Simulation summary

Calculations on Er_{Ga} in luzonite-type Ga0.75Al0.25As (ordered phase of the alloy) with DFT-HSE06 yield a nearest-neighbor Er-As distance (charge state 0) of 2.72 Å and an Er off-site displacement, q = 0 of 0.04 Å.
With r2SCAN on r2SCAN+rVV10 geometries, we obtain for a Ta atom (in C6H18N3Ta; bonded to 3 N, and to O of the surface) of the adsorbed product of the step O-Ta(NMe2)4* + H → O-Ta(NMe2)3* + HNMe2 (earlier: Ta(NMe2)5 binds at O-H and loses NMe2 as HNMe2) on α-cristobalite SiO2(101) with 4.9 Q³ silanols/nm² (coverage 0.61 × 10¹⁴ cm⁻²) (remark: the product may have lower forms) a ground-state QTAIM charge of Ta of 2.23 e, a Ta Bader charge (core-hole state, incl. hole charge) of 2.12 e, a Ta local magnetic moment (spin part, ground state) of 0.67 μ_B, a local spin moment of Ta in the presence of the core hole of 0.81 μ_B and a change in adsorbate Bader electron population from the ground state to the core-hole state (overestimates electron transfer) of 0.22.
Calculations on a V_Si defect in the near-interface region of SiO2-on-Si0.75Ge0.25(001) with Si0.75Ge0.25 pseudomorphically strained to Si (at a depth of 3.5 Å in the Si0.75Ge0.25 from interface 1, with 1 Ge + 3 Si as nearest neighbors) with DFT-HSE06 (remark: one site in one model) yield an integrated spin density in charge state +1 of 1 μ_B, a shortest Si-Si distance across the vacancy in charge state +1 of 2.80 Å and a Hirshfeld spin moment of the Ge atom carrying the most spin, charge state +1 of 0.42 μ_B.
With r2SCAN+rVV10, we obtain for SiMe3Cl adsorbed on bare amorphous HfO2 (coverage 0.84 per nm², reacted: split into SiC3H9 (on O) and Cl (on Hf), 1 Si-Cl bond opened) (remark: not checked against measurements; one small patch, and a learned potential made the glass; other products may be lower) an E_ads for reactive adsorption from the gas phase (negative if exothermic) of -3.01 eV.
With rev-vdW-DF2, we obtain for subsurface interstitial N under the ferromagnetic Co(0001) surface (the most weakly bound atom of an adsorbed layer of 4.2 N atoms/nm² (2 per cell), with the others left on the surface, most stable site 2.15 to 4.3 Å deep) a maximum displacement of a substrate atom due to all N atoms in the supercell of 0.17 Å and an elastic energy stored in the cell's host lattice by all its nitrogen atoms of 0.56 eV.
With r2SCAN+rVV10, we obtain for an O atom (in C2H3O2; bonded to C, and to 2 La of the surface; accepting an H bond from O) of the adsorbed product of the step OH* + AcOH → OAc* + H2O on hydroxylated h-La2O3(0001) with 10.0 OH nm⁻² (coverage 0.83 × 10¹⁴ cm⁻²) (remark: one of several forms of this termination; the surface is metastable, as it has a lower form; the product may have lower forms) a bond length d(O-C) of 1.28 Å, a closest O–La contact distance to the surface of 2.65 Å, a distance from O to the farthest surface La atom bonded to it of 2.71 Å, a H···A hydrogen-bond length (accepted from O) of 2.20 Å and a height along the surface normal, measured from the adsorbate-free slab's topmost heavy atom of 0.1 Å.
With rev-vdW-DF2, we obtain for an ordered monolayer of the phosphonic acid C18H39O3P (R-PO(OH)2 → RPO3* + H2, R = octadecyl) on clean NiAl(110) surface (Γ = 3.46 molecules nm⁻², 2/cell) (remark: this kind of calculation missed its lab check; such tilts were far too large; the molecules pull a cation off the surface, and may etch it) an average tilt of the tails away from the perpendicular to the surface of 53.5 degrees.
With TASK on r2SCAN geometries, we obtain for Si3Ge (P-4m2) with V on 6.25% of the Ge sites (7.5×10²⁰ cm⁻³) (ordered alloy, periodic array of neutral dopants, at the undoped r2SCAN lattice, no spin-orbit coupling) (remark: not checked against measurements; the valence band edge is ill-defined) a band centre of the majority-spin V d states in the conduction band above the VBM of 1.11 eV, an E_d,min − E_V for the majority-spin V d level in the conduction band of 0.94 eV, a majority-spin V d band top in the conduction band, referenced to the valence band maximum of 1.64 eV, a fractional occupation of the majority-spin V d level in the CB of 0.0 % and a vanadium share of the majority-spin V d band in the conduction band of 52 %.